Computed values

With HSE06-D3(BJ)//r2SCAN+rVV10, we obtain for the reaction O-H* + Co(iPr-amd)2 → O-Co(iPr-amd)* + HiPr-amd (first ligand exchange; iPr-amd = N,N'-diisopropylacetamidinato) on α-cristobalite SiO2(101) surface with a single-silanol density of 4.9 nm⁻² (periodic surface cell, 1.63 nm²) (remark: r2SCAN+rVV10 missed its lab check on barriers; a spin crossing wasn't calculated; its electronic state is in doubt) an Ea (relative to the adsorbed state) of -0.07 eV.